| compound | case | method | remark | result |
|---|---|---|---|---|
| reduced-density amorphous InGaZnO₄ (ρ = 4.75 g cm⁻³) | O atom (bonded to 3 In and 1 Zn; 2.69 Å from the defect) at an O vacancy holding one H (charge -1; as H on metal; the missing O was bonded to 3 In; nearest metals In at 2.0 Å, In at 2.2 Å, In at 2.3 Å, Ga at 3.2 Å and Zn at 3.6 Å) | r2SCAN | such values missed their lab check; a learned potential made the glass; it may ionize in a larger cell; metals trap two of the electrons, and in HSE06 such forms are almost never as stable as charge +1 | ¹⁷O QCC (C_Q) 1.96 MHz; ηQ 0.53 |
| amorphous In-Ga-Zn-O (In:Ga:Zn = 1:1:2) | O atom (bonded to 2 In and 1 Ga; 3.99 Å from the defect) at an O vacancy holding one H (charge -1; as H on metal; the missing O was bonded to 1 In and 2 Zn; nearest metals Zn at 1.6 Å, Zn at 1.9 Å, In at 2.0 Å, Zn at 3.0 Å and Zn at 3.1 Å) | HSE06 on r2SCAN geometries | such values missed their lab check; a learned potential made the glass; it may ionize in a larger cell; metals trap two of the electrons, and in HSE06 such forms are almost never as stable as charge +1 | ¹⁷O QCC (C_Q) 5.44 MHz |